We ran harmonic transition-state theory on RPBE//rev-vdW-DF2 on CHC* → C2* + H* on Ru(10-15) precovered with 8.9 O/nm² (simulation cell of 1.35 nm² in the surface plane) (remark: the layer rearranges into a higher form than its reference, and a lower one may exist; the search may have missed a lower arrangement of the layer) and found that its log10 of the forward rate constant in s⁻¹ at 200 °C is 4.4, its log10 of the forward rate constant in s⁻¹ at 300 °C is 6.0, its log10 of the forward rate constant in s⁻¹ at 400 °C is 7.1 and its 300 °C reverse rate constant per site at unit coverages, log10(k/s⁻¹) is 11.2. When the reaction Mo(CH3C(CH2)(CH3)N)((CH3)3CN)(N(CH3)2)2* → Mo((CH3)3CN)(N(CH3)2)2* + CH3C(CH2)(CH3)N* on Mo/Si-terminated tetragonal MoSi2(110) is calculated with harmonic transition-state theory on optB88-vdW//rev-vdW-DF2 (remark: the same calculation in rev-vdW-DF2 missed its lab check on barriers; the barrier may be too low, as DFT didn't follow the whole path), the log10 of the forward rate constant in s⁻¹ at 200 °C is 8.7, the log10 of the forward rate constant in s⁻¹ at 300 °C is 9.6, the log10 of the forward rate constant in s⁻¹ at 400 °C is 10.2 and the 300 °C reverse rate constant per site at unit coverages, log10(k/s⁻¹) is -2.7. We ran harmonic transition-state theory on optB88-vdW//rev-vdW-DF2 on the reaction SiH3Cl* → SiH3* + Cl* on Ni/Si-terminated NiSi(111) precovered with 1.7 CH2CHCH2 per nm² (1.16 nm² cell) (remark: the same calculation in rev-vdW-DF2 missed its lab check on clean surfaces' barriers) and found that its log10 of the forward rate constant in s⁻¹ at 200 °C is 9.9, its log10 of the forward rate constant in s⁻¹ at 300 °C is 10.3, its log10 of the forward rate constant in s⁻¹ at 400 °C is 10.6, its 300 °C reverse rate constant per site at unit coverages, log10(k/s⁻¹) is -2.3 and its log10 of the reactive sticking coefficient at 300 °C, neglecting site blocking by the layer is -2.2. We ran harmonic transition-state theory on RPBE//rev-vdW-DF2 on the reaction TiCpCl3* + SiH3* → TiCpCl2* + SiH3Cl* on Si-terminated C49-TiSi2(021) (axes a < c < b) (remark: an adsorbed state has a lower form, perhaps behind a barrier; a lower minimum lies just before the saddle; only an estimate, as no saddle converged) and found that its log10 k_fwd (s⁻¹ per site, unit coverages) at 200 °C is -1.1, its log10 k_fwd (s⁻¹ per site, unit coverages) at 300 °C is 1.4 and its log10 k_fwd (s⁻¹ per site, unit coverages) at 400 °C is 3.1.